antipolar orthorhombic (Pbca) Hf0.5Zr0.5O2 with La on 6.25% of the cation sites and Ta on 6.25% of the cation sites, clamped to the polar phase's (001) plane at +2% biaxial strain, in its own lowest orientation, one quasi-random Hf14Zr14La2Ta2O64 cell / HSE06 on r2SCAN+rVV10 geometries (remark: not checked against measurements) / highest occupied level relative to that of the polar Pca2_1 film, aligned at the anions 0.05 eV / ΔE_CBM vs polar Pca21 film (anion alignment) -0.18 eV
tetragonal P42/nmc HfO₂ with Y substituting 6.25% of the cation sites and charge-compensating vacancies on 1.56% of the O sites, film constrained in plane to the (111) net of the polar phase, biaxially strained by -2%, own lowest-energy orientation, alloy modeled by one Hf₃₀Y₂O₆₃ SQS / HSE06 on r2SCAN+rVV10 geometries (remark: not checked against measurements; the tetragonal cell is distorted, and is tetragonal only on average) / highest occupied level relative to that of the polar Pca2_1 film, aligned at the anions -0.09 eV / ΔE_CBM vs polar Pca21 film (anion alignment) 1.03 eV
antipolar Pbca phase of Hf₀.₅Zr₀.₅O₂ with Mg substituted on 3.12% of the cation sites and 1.56% of the O sites vacant for charge compensation, film constrained in plane to the (001) net of the polar phase, biaxially strained by +1%, own lowest-energy orientation, alloy modeled by one Zr₁₆Hf₁₅MgO₆₃ SQS / HSE06 on r2SCAN+rVV10 geometries (remark: not checked against measurements) / highest occupied level relative to that of the polar Pca2_1 film, aligned at the anions -0.11 eV / ΔE_CBM vs polar Pca21 film (anion alignment) 0.12 eV
polar orthorhombic (Pca21) HfO2 with Ca on 6.25% of the cation sites and compensating vacancies on 3.12% of the O sites, clamped to the polar phase's (001) plane at 0% biaxial strain, in its own lowest orientation, one quasi-random Hf30Ca2O62 cell / HSE06 on r2SCAN+rVV10 geometries (remark: not checked against measurements) / highest occupied level relative to that of the polar Pca2_1 film, aligned at the anions 0.00 eV / ΔE_CBM vs polar Pca21 film (anion alignment) 0.00 eV
ZrO₂:Al (Pca2₁, 12.5% cation-site substitution, 3.12% of O sites vacant for charge balance), film constrained in plane to the (111) net of the polar phase, biaxially strained by 0%, own lowest-energy orientation, alloy modeled by one Zr₂₈Al₄O₆₂ SQS / HSE06 on r2SCAN+rVV10 geometries (remark: not checked against measurements; the polar phase is strongly distorted; the best-oriented polar phase is strongly distorted) / highest occupied level relative to that of the polar Pca2_1 film, aligned at the anions 0.00 eV / ΔE_CBM vs polar Pca21 film (anion alignment) 0.00 eV